First-principles data

[r²SCAN+rVV10 with HSE06 band edges] Fm-3m Na2O(110) on R-3m Cs2O(10-14): valence offset (film less substrate) = -0.427 eV, conduction offset (film less substrate) = 0.897 eV
[r²SCAN+rVV10] La₂BiO₂(101)/cubic ZnS(100) interface, fit 2 (remark: this method failed a lab check: work of separation): work of separation = 1.68 J/m²
[r²SCAN+rVV10] AlPO₄(101̄0)/BiNbO₄(010) interface: work of separation = 0.155 J/m², shortest distance across = 2.84 Å, interface dipole = 0.0772 eV
[r²SCAN+rVV10 with HSE06 band edges] Ta₂Se₃(101̄)/Li₂Se(110) Schottky contact (remark: this method failed a lab check: a barrier's change between two metals on one substrate): electron barrier = 2.31 eV, hole barrier = 1.37 eV